## Ag1 Cl5 Na4 (100) (Immm, No. 71), 4.0-Å-thick slab
PET-OMat-S (machine-learned potential) results
specific surface energy: 0.19 J m⁻²

## K1 O2 Sc1 (11-20) (R-3m, No. 166), 8.0-Å-thick slab
DFT-PBEsol results
specific surface energy: 1.11 J m⁻²